compound  case  theory  remark  solution energy (taking up hexagonal La2O3 and HF and giving off monoclinic HfO2 and H2O) [eV per La]  change on doping in the vacuum-level step (face near the dopants minus far face) [eV]
vacuum-separated HfO2 (101) slab containing 6 cation planes and constructed from the tetragonal structure (space group P42/nmc)  indexed on a 3.6 × 3.6 × 5.2 Å cell, bare, doped with 1 La for Hf and 1 F for O per 45 Å² cell, dopants in the outermost cation layer  PBEsol on r2SCAN+rVV10 geometries  not checked against measurements; the doped film is only metastable  -2.750  -0.48